orthorhombic IrPTe [Pbca, orthorhombic], point defect N_P, 1 in 8 by HSE06 (remark: doubtful: it includes the strain energy of another functional's geometry) → ΔE_sub 3.98 eV
Ag3F8 [P21/c], Hg substituting for Ag (site 1 of 2), 8.33% Hg by PBEsol → lattice parameter a 5.039 Å, lattice parameter b 11.38 Å, c lattice constant 7.573 Å, average distance from the impurity site to the 4 nearest atoms 2.246 Å, ΔV_atom/V_atom 0.545 %
tetragonal intermetallic SrMg2Rh2(100) slab [P4/mbm, tetragonal], 7.8 Å film by LDA (remark: doubtful: it includes the strain energy of another functional's geometry) → E_surf 1.48 J/m2
cubic intermetallic YAl4Sn [F-43m, cubic] by r²SCAN+SOC → density of states within about 0.4 eV of the Fermi energy 0.544 states/eV per atom
orthorhombic Ba3ZrTi2O9 (barium zirconium titanium oxide) [Amm2, orthorhombic], point defect F_O (next to 1 Ti), 1 in 18 by HSE06 → calculated largest energy gap near the Fermi level 3.409 eV, calculated energy separation between the highest filled and lowest empty states 0.000 eV
orthorhombic intermetallic ZrAgZnSn [Pmmm, orthorhombic], neutral point defect V_Zr, 32-atom cell, from the pure elements by r2SCAN → energy of formation 2.30 eV
orthorhombic intermetallic RhCoCuAl3(010) slab [Amm2, orthorhombic], 8.3 Å film by MS-B86bl (remark: doubtful: it includes the strain energy of another functional's geometry) → E_surf 1.63 J/m2
tetragonal intermetallic TiCu3Zn4 [P4/mmm, tetragonal], neutral point defect Zn_Ti, 32-atom cell by HSE06 → density of states within about 0.4 eV of the Fermi energy 0.315 states/eV per atom